{"formula": "YPoI", "sg": "Pmmn", "xc": "r2SCAN+rVV10", "electron occupation of the 4d subshell per yttrium atom": 1.8, "electron occupation of the 6p subshell per polonium atom": 4.5, "polonium 6p band centre (filled states only, valence band top at zero) [eV]": -1.86, "electron occupation of the 5p subshell per iodine atom": 5.3, "iodine 5p band centre (filled states only, valence band top at zero) [eV]": -2.63}
{"formula": "YNi4In8", "sg": "I4/mmm", "xc": "DFT-r2SCAN", "electron occupation of the 5p subshell per indium atom": 2.2, "barycentre of the filled part of the In 5p band referenced to the Fermi energy [eV]": -3.91}
{"formula": "monoclinic Pd₃Ca₂Ge₂", "sg": "C2/m, monoclinic", "xc": "DFT-r2SCAN", "electron occupation of the 4d subshell per palladium atom": 9.4, "barycentre of the filled part of the Pd 4d band referenced to the Fermi energy [eV]": -3.23, "electron occupation of the 4s subshell per germanium atom": 1.6, "barycentre of the filled part of the Ge 4s band referenced to the Fermi energy [eV]": -8.77, "electron occupation of the 4p subshell per germanium atom": 3.3, "barycentre of the filled part of the Ge 4p band referenced to the Fermi energy [eV]": -2.98}
{"formula": "ScHf", "sg": "R-3m", "xc": "DFT-r2SCAN", "electron occupation of the 3d subshell per scandium atom": 1.8, "barycentre of the filled part of the Sc 3d band referenced to the Fermi energy [eV]": -1.10, "electron occupation of the 5d subshell per hafnium atom": 3.1, "barycentre of the filled part of the Hf 5d band referenced to the Fermi energy [eV]": -1.51}
{"formula": "tetragonal Zn₄PtPdTi₂", "sg": "P-4m2, tetragonal", "xc": "DFT-r2SCAN", "electron occupation of the 3d subshell per titanium atom": 3.2, "barycentre of the filled part of the Ti 3d band referenced to the Fermi energy [eV]": -1.82, "electron occupation of the 4d subshell per palladium atom": 9.3, "barycentre of the filled part of the Pd 4d band referenced to the Fermi energy [eV]": -3.68, "electron occupation of the 5d subshell per platinum atom": 9.0, "barycentre of the filled part of the Pt 5d band referenced to the Fermi energy [eV]": -3.90}
{"formula": "Rb2BaMgBi2", "sg": "Pmc21", "xc": "r2SCAN+rVV10", "electron occupation of the 6p subshell per bismuth atom": 4.8, "bismuth 6p band centre (filled states only, valence band top at zero) [eV]": -1.08}
{"formula": "orthorhombic SnAgZr", "sg": "Pnma, orthorhombic", "xc": "DFT-r2SCAN", "electron occupation of the 4d subshell per zirconium atom": 3.2, "barycentre of the filled part of the Zr 4d band referenced to the Fermi energy [eV]": -2.02, "electron occupation of the 4d subshell per silver atom": 9.7, "barycentre of the filled part of the Ag 4d band referenced to the Fermi energy [eV]": -5.79, "electron occupation of the 5s subshell per tin atom": 1.4, "barycentre of the filled part of the Sn 5s band referenced to the Fermi energy [eV]": -8.37}
{"formula": "triclinic C₂₆H₁₈F₈N₄O₈", "sg": "P-1, triclinic", "xc": "r2SCAN+rVV10", "electron occupation of the 2p subshell per carbon atom": 2.4, "carbon 2p band centre (filled states only, valence band top at zero) [eV]": -5.20, "electron occupation of the 1s subshell per hydrogen atom": 0.6, "hydrogen 1s band centre (filled states only, valence band top at zero) [eV]": -5.98, "electron occupation of the 2p subshell per oxygen atom": 4.7, "oxygen 2p band centre (filled states only, valence band top at zero) [eV]": -2.98}
{"formula": "trigonal CeKRbF₆", "sg": "P-31c, trigonal", "xc": "DFT-r2SCAN", "electron occupation of the 4p subshell per rubidium atom": 6.0, "rubidium 4p band centre (filled states only, valence band top at zero) [eV]": -6.28, "electron occupation of the 3p subshell per potassium atom": 6.0, "potassium 3p band centre (filled states only, valence band top at zero) [eV]": -9.07, "electron occupation of the 5d subshell per cerium atom": 1.2, "cerium 5d band centre (filled states only, valence band top at zero) [eV]": -1.53}
{"formula": "rhombohedral Ce₃TlCs₄Se₈", "sg": "R-3m, rhombohedral", "xc": "r2SCAN+rVV10", "electron occupation of the 4f subshell per cerium atom": 1.1, "barycentre of the filled part of the Ce 4f band referenced to the Fermi energy [eV]": -0.49, "electron occupation of the 4p subshell per selenium atom": 4.8, "barycentre of the filled part of the Se 4p band referenced to the Fermi energy [eV]": -2.08}
{"formula": "V2Ni6Cu", "sg": "P42/mnm", "xc": "DFT-r2SCAN", "electron occupation of the 3d subshell per vanadium atom": 4.0, "barycentre of the filled part of the V 3d band referenced to the Fermi energy [eV]": -2.46, "electron occupation of the 3d subshell per nickel atom": 8.8, "barycentre of the filled part of the Ni 3d band referenced to the Fermi energy [eV]": -2.18, "electron occupation of the 3d subshell per copper atom": 9.7, "barycentre of the filled part of the Cu 3d band referenced to the Fermi energy [eV]": -3.54}
{"formula": "hexagonal Zn₃RuSc₂", "sg": "P6₃/mmc, hexagonal", "xc": "DFT-r2SCAN", "electron occupation of the 3d subshell per scandium atom": 2.0, "barycentre of the filled part of the Sc 3d band referenced to the Fermi energy [eV]": -1.77, "electron occupation of the 4d subshell per ruthenium atom": 7.8, "barycentre of the filled part of the Ru 4d band referenced to the Fermi energy [eV]": -2.01, "electron occupation of the 3d subshell per zinc atom": 9.9, "barycentre of the filled part of the Zn 3d band referenced to the Fermi energy [eV]": -7.36}
{"formula": "cubic PtIrV₆", "sg": "Pm-3, cubic", "xc": "DFT-r2SCAN", "electron occupation of the 3d subshell per vanadium atom": 4.0, "barycentre of the filled part of the V 3d band referenced to the Fermi energy [eV]": -2.00, "electron occupation of the 5d subshell per iridium atom": 7.8, "barycentre of the filled part of the Ir 5d band referenced to the Fermi energy [eV]": -4.11, "electron occupation of the 5d subshell per platinum atom": 8.7, "barycentre of the filled part of the Pt 5d band referenced to the Fermi energy [eV]": -5.04}
{"formula": "Y2OBr3", "sg": "C2/m", "xc": "r2SCAN+rVV10", "electron occupation of the 4d subshell per yttrium atom": 1.5, "yttrium 4d band centre (filled states only, valence band top at zero) [eV]": -4.30, "electron occupation of the 2p subshell per oxygen atom": 4.9, "oxygen 2p band centre (filled states only, valence band top at zero) [eV]": -5.59, "electron occupation of the 4p subshell per bromine atom": 5.4, "bromine 4p band centre (filled states only, valence band top at zero) [eV]": -4.71}
{"formula": "tetragonal Cu₂PdY₃", "sg": "P4/mmm, tetragonal", "xc": "DFT-r2SCAN", "electron occupation of the 4d subshell per yttrium atom": 2.2, "barycentre of the filled part of the Y 4d band referenced to the Fermi energy [eV]": -2.11, "electron occupation of the 4d subshell per palladium atom": 9.3, "barycentre of the filled part of the Pd 4d band referenced to the Fermi energy [eV]": -3.44, "electron occupation of the 3d subshell per copper atom": 9.7, "barycentre of the filled part of the Cu 3d band referenced to the Fermi energy [eV]": -3.14}
{"formula": "tetragonal Sn₃Ga₄AgSr₂", "sg": "P-4m2, tetragonal", "xc": "DFT-r2SCAN", "electron occupation of the 4d subshell per silver atom": 9.8, "barycentre of the filled part of the Ag 4d band referenced to the Fermi energy [eV]": -5.09, "electron occupation of the 4s subshell per gallium atom": 1.3, "barycentre of the filled part of the Ga 4s band referenced to the Fermi energy [eV]": -6.40, "electron occupation of the 4p subshell per gallium atom": 2.3, "barycentre of the filled part of the Ga 4p band referenced to the Fermi energy [eV]": -3.41}
{"formula": "hexagonal Ni₂Co₃Y", "sg": "P6/mmm, hexagonal", "xc": "DFT-r2SCAN", "electron occupation of the 4d subshell per yttrium atom": 2.3, "barycentre of the filled part of the Y 4d band referenced to the Fermi energy [eV]": -2.86, "electron occupation of the 3d subshell per cobalt atom": 7.7, "barycentre of the filled part of the Co 3d band referenced to the Fermi energy [eV]": -2.82, "electron occupation of the 3d subshell per nickel atom": 8.8, "barycentre of the filled part of the Ni 3d band referenced to the Fermi energy [eV]": -2.30}
{"formula": "monoclinic NpRb₃S₄", "sg": "P2/c, monoclinic", "xc": "r2SCAN+rVV10", "electron occupation of the 4p subshell per rubidium atom": 6.0, "rubidium 4p band centre (filled states only, valence band top at zero) [eV]": -10.47, "electron occupation of the 6d subshell per neptunium atom": 2.6, "electron occupation of the 5f subshell per neptunium atom": 3.9, "neptunium 5f band centre (filled states only, valence band top at zero) [eV]": -1.05, "electron occupation of the 3p subshell per sulfur atom": 4.7}
{"formula": "monoclinic Cr₄Si₂O₇Cl₂", "sg": "Pc, monoclinic", "xc": "r2SCAN+U", "electron occupation of the 3p subshell per chlorine atom": 5.6, "chlorine 3p band centre (filled states only, valence band top at zero) [eV]": -3.75}
{"formula": "rhombohedral Ni₁₂TbB₆", "sg": "R-3m, rhombohedral", "xc": "DFT-r2SCAN", "electron occupation of the 5d subshell per terbium atom": 2.0, "barycentre of the filled part of the Tb 5d band referenced to the Fermi energy [eV]": -3.22, "electron occupation of the 3d subshell per nickel atom": 8.8, "barycentre of the filled part of the Ni 3d band referenced to the Fermi energy [eV]": -2.53, "electron occupation of the 2p subshell per boron atom": 2.7, "barycentre of the filled part of the B 2p band referenced to the Fermi energy [eV]": -4.71}
{"formula": "orthorhombic NbHfB₂", "sg": "Amm2, orthorhombic", "xc": "DFT-r2SCAN", "electron occupation of the 5d subshell per hafnium atom": 3.0, "barycentre of the filled part of the Hf 5d band referenced to the Fermi energy [eV]": -2.50, "electron occupation of the 4d subshell per niobium atom": 4.1, "barycentre of the filled part of the Nb 4d band referenced to the Fermi energy [eV]": -2.39, "electron occupation of the 2p subshell per boron atom": 2.5, "barycentre of the filled part of the B 2p band referenced to the Fermi energy [eV]": -3.67}
{"formula": "triclinic C₁₆H₁₆Cl₄N₂O₆U", "sg": "P-1, triclinic", "xc": "r2SCAN+rVV10", "electron occupation of the 3p subshell per chlorine atom": 5.5, "chlorine 3p band centre (filled states only, valence band top at zero) [eV]": -0.95}
{"formula": "triclinic Al₂CaSiO₆", "sg": "P1, triclinic", "xc": "DFT-r2SCAN", "electron occupation of the 3p subshell per aluminum atom": 0.7, "aluminum 3p band centre (filled states only, valence band top at zero) [eV]": -3.80, "electron occupation of the 3p subshell per silicon atom": 0.9, "silicon 3p band centre (filled states only, valence band top at zero) [eV]": -4.63, "electron occupation of the 2p subshell per oxygen atom": 5.2, "oxygen 2p band centre (filled states only, valence band top at zero) [eV]": -2.66}
{"formula": "triclinic VOF₂", "sg": "P1, triclinic", "xc": "r2SCAN+U", "electron occupation of the 3d subshell per vanadium atom": 2.9, "vanadium 3d band centre (filled states only, valence band top at zero) [eV]": -3.70, "electron occupation of the 2p subshell per oxygen atom": 4.6, "oxygen 2p band centre (filled states only, valence band top at zero) [eV]": -3.71, "electron occupation of the 2p subshell per fluorine atom": 5.6, "fluorine 2p band centre (filled states only, valence band top at zero) [eV]": -4.84}
{"formula": "monoclinic Al₂In₂Ba₃", "sg": "C2/m, monoclinic", "xc": "DFT-r2SCAN", "electron occupation of the 3p subshell per aluminum atom": 2.7, "barycentre of the filled part of the Al 3p band referenced to the Fermi energy [eV]": -1.83}
{"formula": "chalcopyrite MgSiP₂", "sg": "I-42d, tetragonal", "xc": "DFT-r2SCAN", "electron occupation of the 3p subshell per silicon atom": 2.4, "electron occupation of the 3p subshell per phosphorus atom": 4.2, "phosphorus 3p band centre (filled states only, valence band top at zero) [eV]": -2.32}
{"formula": "tetragonal CuRhSrGe₂", "sg": "I-4m2, tetragonal", "xc": "DFT-r2SCAN", "electron occupation of the 4p subshell per germanium atom": 3.2, "barycentre of the filled part of the Ge 4p band referenced to the Fermi energy [eV]": -3.09}
{"formula": "MgNi6Zn6", "sg": "Immm", "xc": "DFT-r2SCAN", "electron occupation of the 3d subshell per nickel atom": 9.0, "barycentre of the filled part of the Ni 3d band referenced to the Fermi energy [eV]": -1.70, "electron occupation of the 3d subshell per zinc atom": 10, "barycentre of the filled part of the Zn 3d band referenced to the Fermi energy [eV]": -7.33}
{"formula": "monoclinic C₁₀H₁₃BiI₂O₂", "sg": "C2/c, monoclinic", "xc": "r2SCAN+rVV10", "electron occupation of the 1s subshell per hydrogen atom": 0.7, "hydrogen 1s band centre (filled states only, valence band top at zero) [eV]": -5.58, "electron occupation of the 2p subshell per carbon atom": 2.8, "carbon 2p band centre (filled states only, valence band top at zero) [eV]": -5.03, "electron occupation of the 6s subshell per bismuth atom": 1.9, "bismuth 6s band centre (filled states only, valence band top at zero) [eV]": -9.59}
{"formula": "rhombohedral LiK₂AsI₆", "sg": "R-3, rhombohedral", "xc": "r2SCAN+rVV10", "electron occupation of the 3p subshell per potassium atom": 6.0, "potassium 3p band centre (filled states only, valence band top at zero) [eV]": -12.92, "electron occupation of the 4s subshell per arsenic atom": 2.0, "arsenic 4s band centre (filled states only, valence band top at zero) [eV]": -9.94, "electron occupation of the 4p subshell per arsenic atom": 2.7, "electron occupation of the 5p subshell per iodine atom": 5.4}
{"formula": "Ba8PdPt2Au", "sg": "P2/m", "xc": "DFT-r2SCAN", "electron occupation of the 5p subshell per barium atom": 6.0, "barycentre of the filled part of the Ba 5p band referenced to the Fermi energy [eV]": -14.35, "electron occupation of the 4d subshell per palladium atom": 9.7, "barycentre of the filled part of the Pd 4d band referenced to the Fermi energy [eV]": -2.85, "electron occupation of the 5d subshell per platinum atom": 9.5, "barycentre of the filled part of the Pt 5d band referenced to the Fermi energy [eV]": -3.01}
{"formula": "tetragonal AlSr₄Sb₄", "sg": "P4₂/nmc, tetragonal", "xc": "r2SCAN+rVV10", "electron occupation of the 3p subshell per aluminum atom": 2.2, "electron occupation of the 5s subshell per antimony atom": 1.7, "barycentre of the filled part of the Sb 5s band referenced to the Fermi energy [eV]": -8.38, "electron occupation of the 5p subshell per antimony atom": 4.5, "barycentre of the filled part of the Sb 5p band referenced to the Fermi energy [eV]": -1.24}